Formula; Symmetry; Case; Functional; Remark; Result
HfNbV2O8 (hafnium niobium vanadium oxide); P2; -; DFT (r2SCAN); doubtful: it includes the strain energy of another functional's geometry; energy of formation -2.94 eV/atom
Nb4CrCN4; R3m; -; PET-OMat-S (machine-learned potential); -; energy of formation -0.76 eV/atom
Hf3SiO8; Pmm2; -; DFT (PBEsol); doubtful; hole mass (harmonic mean over directions) 1.295 m_e
Ba2CaTi3O9 (barium calcium titanium oxide); Amm2; +1.5% isotropic strain within the (001) plane; DFT (PBE); -; "longest distance from O to its first shell of neighbours 2.019 Å; strain normal to the (001) plane -0.893 %"
AuCoIn2Sn6 intermetallic; C2; -; PBE+rVV10L; doubtful: it includes the strain energy of another functional's geometry; energy of formation -0.09 eV/atom
LaLuSe3 (lanthanum lutetium selenide); P2_1/m; -; MACE-MPA-0+D3(BJ) (machine-learned potential); doubtful: it relaxed to a cell whose proportions differ from the given one's by over 8%; energy of formation -1.93 eV/atom
GePb4; R-3m; -; TPSS; doubtful: it includes the strain energy of another functional's geometry; energy of formation 0.37 eV/atom
Sr2Zn4TlIn intermetallic; R-3m; -; PBE+D3; without LO-TO splitting; top optical phonon 151 cm-1